Simulation summary

Task: estimate the r2SCAN with a full core hole result for an O atom (neighbours Ga at 1.83 Å (which has 4 O), Ga at 1.88 Å (5 O), Ga at 1.91 Å (4 O); 3.2 Å from the defect) at an O vacancy (charge 0; the missing O was bonded to 2 Ga and 1 Zn; nearest metals Ga at 1.5 Å, Ga at 1.6 Å, Zn at 3.3 Å, Ga at 3.3 Å and Ga at 3.5 Å) in amorphous ternary oxide containing gallium and zinc in a mole ratio of 2 to 1 (1 eV broadening applied, energy calibrant: measured ZnO peak) (remark: such values missed their lab check; a learned potential made the glass).
Answer: O K-edge onset energy (σ = 0.25 Mb) 532.98 eV, centroid energy of the O K-edge absorption spectrum between 528 and 548 eV 539.26 eV, location of the 1st of 2 maxima in the O K-edge absorption cross-section 534.6 eV and O K-edge XAS peak position (peak 2 of 2) 538.0 eV

Q: What does r2SCAN with HSE06 band edges give for O-site N in WO3 (P21/c) (at the 4e position coordinated by 2 W atoms, mean bond length 1.97 Å, optimal growth conditions for incorporation, with N and O chemical potentials of -1.03 and -2.3 eV referenced to the pure elements) (remark: the defect may not keep this charge in a larger cell; not checked against measurements)?
A: The energy of formation for net charge +6 with the electron chemical potential at the VBM is -5.89 eV.

Q: What does RPBE//r2SCAN+rVV10 give for the etch step Cl2(g) → Cl (held as an anion, near the surface but with no covalent bond to it) + Cl (on the site's neighbour Si and the site's own Si), with the surface's Si-Si (the named bond) parted (the first reaction of Cl2 near the Si-Si back bond of (*Ge)(*Si)SiCl2; once the site has reacted with 1 Cl2; Ge in place of one of the site's Si neighbours) on (2×1) Si(100) with one chlorine atom chemisorbed on each atom of the surface dimers (computational cell spanning 1.18 nm² in the surface plane) (remark: not checked against measurements; includes the strain of a crowded layer)?
A: The adsorption energy E_ads before reaction (negative = exothermic) is 0.14 eV and the reaction energy from separated reactants to product is 1.35 eV.

Task: estimate the transition-state theory on r2SCAN+rVV10 with PBEsol's prefactor result for an In monomer on Rh(111) (remark: this method missed its lab check on barriers; the slab's magnetism may be an artefact; only a scale, as the barrier is under 3 kT).
Answer: site-to-site jump frequency per path along the easiest direction at 100 °C 9.9e+10 s⁻¹, site-to-site jump frequency per path along the easiest direction at 250 °C 2.1e+11 s⁻¹ and site-to-site jump frequency per path along the easiest direction at 400 °C 3.1e+11 s⁻¹

Q: What does DD-PBE0 on HSE06 geometries give for O-site C next to Zr-site Ta in monoclinic ZrO2 (P21/c) (charge 0, spin 1/2, on the O site with 4 Zr at a mean 2.21 Å, about C1 symmetry, nucleus: Zr with 6 O at 2.04 to 2.29 Å and 1 C at 2.35 Å, 2.35 Å from the atom with the most spin) (remark: hardly checked against measurements for such a metal; this charge is never the stable one; the isotropic part is numerically unsure by about 3 MHz; the isotropic part lacks core polarization)?
A: The isotropic hyperfine parameter a for zirconium-91 is -58.6 MHz.

Task: estimate the HSE06 on r2SCAN geometries result for an O atom (bonded to 2 In and 1 Ga at 1.79 to 2.15 Å) in amorphous 4:1:1 indium-gallium-zinc oxide (defect-free, melt-quenched sample 6) (remark: such values missed their lab check; a learned potential made the glass).
Answer: ¹⁷O quadrupolar coupling constant C_Q 4.69 MHz

Task: estimate the r2SCAN+rVV10 result for the band of the rock of NH2 bonded to Si (mixed with the motion of the slab's own bonds; Si-N stretch of NH2 bonded to Si; 4 modes per cell) at the reacting site after the step N-H* + HfCl4 → N-HfCl3* + HCl on α-cristobalite SiO2(101) with 4.9 NH2 per nm² (1.6 nm² cell) (remark: one of several forms of this termination; the product may have lower forms).
Answer: share of the assigned vibration in the band 61 %

Task: estimate the HISS result for an O vacancy near the interface of Al2O3 on As-terminated In0.5Ga0.5As(001) (1.8 Å into the amorphous Al2O3 from interface 1, the upper As-terminated (001) face of In0.5Ga0.5As against Al2O3, total charge +2, reaction: H in the O vacancy + H on a nearby anion → the vacancy + H2) (remark: one path at one site in one model; the H2 is bound to the site; the reactants have a lower arrangement; not checked against measurements).
Answer: energy barrier from the initial state to the transition state 0.55 eV and E_FS − E_IS 0.16 eV